The (310) surface of Ta4MoC5 (space group I4/m) was studied in r²SCAN (remark: on (310), O next to Ta, H to C), where its energy of H2O's fragments side by side in r2SCAN equals -1.25 eV.
Within r²SCAN, the (111) surface of Pt2NiAl (space group P4/mmm) (remark: on (111), O next to Al and Ni, H to Ni and Pt) is found to have an energy of H2O's fragments side by side in r2SCAN of -0.99 eV.
The (001) surface of CaCoPt4AuSn (space group Pmmn) was studied in r²SCAN (remark: on (001), O next to Ca, H to Pt), where its energy of H2O's fragments side by side in r2SCAN equals -0.97 eV.
Within r²SCAN, the (0001) rhombohedral Hf<sub>3</sub>C<sub>2</sub>Sb<sub>2</sub> surface (space group #166) (remark: on (0001), next to Sb) is found to have an energy of H2O's fragments side by side in r2SCAN of 2.03 eV.
the (100) skutterudite Fe<sub>4</sub>BaSb<sub>12</sub> surface was studied in r²SCAN (remark: on the BaSb4 side of (100), O next to Ba and Sb, H to Sb), where its energy of H2O's fragments side by side in r2SCAN equals -0.13 eV.
Within r²SCAN, the (11-20) rhombohedral Ga<sub>3</sub>ZnIrRu<sub>3</sub> surface (space group #166) (remark: on the RuIrZnGa side of (11−20), nearest to Ir and Zn) is found to have an energy of H2O's fragments side by side in r2SCAN of -0.69 eV.
the (130) orthorhombic GaZr<sub>3</sub>N surface (space group #63) was studied in r²SCAN (remark: on (130), next to Zr), where its energy of H2O's fragments side by side in r2SCAN equals -2.92 eV.
Within r²SCAN, the (001) surface of CoNi9 (space group P21) (remark: on the CoNi3 side of (001), next to Co and Ni) is found to have an energy of H2O's fragments side by side in r2SCAN of -1.04 eV.
Within r²SCAN, the (001) tetragonal W<sub>6</sub>GeSi surface (space group #99) (remark: on the Si side of (001), next to Si) is found to have an energy of H2O's fragments side by side in r2SCAN of -1.80 eV.